DFT results

Q: What does optB88-vdW give for Ca2MnI6 (R-3) (remark: doubtful: it includes the strain energy of another functional's geometry)?
A: The enthalpy of formation is -1.70 eV per atom.

Q: What does BEEF-vdW give for NbTe4 (P4/mcc)?
A: The theoretical E_gap is 0.00 eV.
Experiment gives NbTe4 (P4/mcc) a band gap of 0 eV (metallic, no gap).

Q: What does PBEsol+DMFT give for Co5Ni3B4 (Amm2)?
A: The largest long-lived d-shell local moment in the paramagnetic state is 0.430 μB, the largest instantaneous d-electron local moment is 1.480 μB and the quasiparticle mass enhancement factor m*/mb is 1.680.

Task: estimate the r2SCAN result for neutral Pt_Mo (site 3 of 3) in Mo5RuPtAl (Pmm2) (32-site supercell).
Answer: average nearest-neighbor outward relaxation at the defect site 0.014 Å and largest atomic shift in the host crystal 0.123 Å